First-principles data

trigonal BiRu₂O₆ (space group P3̄1m, No. 162) was studied in HSE06, where its density of states within about 0.4 eV of the Fermi level equals 0.585 states/eV per atom.
Within PBEsol, a neutral Na interstitial in Na2RhF6 (space group P-31m) (27-atom cell) is found to have a density of states within about 0.4 eV of the Fermi level of 0.590 states/eV per atom, a spin polarisation near the Fermi level of -40.23 %, a net spin moment of the cell of 2 μB and a largest spin moment on one atom of 0.363 μB.